First-principles data

According to GGA-PBEsol, DyCoAl2 (space group Cmcm) has a D_calc of 6.768 g cm⁻³, a mean NN distance of 2.508 Å, a cell parameter a of 4.032 Å, a length of lattice vector b of 9.514 Å, a unit-cell edge length c of 7.046 Å and an average Co-site bond length (9 nearest neighbors) of 2.603 Å.
At the HSE level, cubic Cs3AsS4 (space group I-43m) shows a D_calc of 3.325 g cm⁻³, a mean NN distance of 2.659 Å, a cell parameter a of 8.440 Å and an average Cs-site bond length (4 nearest neighbors) of 3.455 Å.